DFT results

We ran WC on CsNa2CuO2 (I4/mmm) and found that its formation enthalpy is -1.20 eV atom⁻¹.
When ordered Ag₂Si₀.₅Ge₀.₅S₃ (Cm) is calculated with AM05 (remark: doubtful: it includes the strain energy of another functional's geometry), the formation enthalpy is -0.23 eV atom⁻¹.
We ran MS-PBEl on ordered Sn₀.₃₇₅Si₀.₁₂₅Ge₀.₅ (Amm2) and found that its formation enthalpy is 0.11 eV atom⁻¹.
We ran rVV10 on AsSeBr (P2₁/m) and found that its formation enthalpy is -0.42 eV atom⁻¹.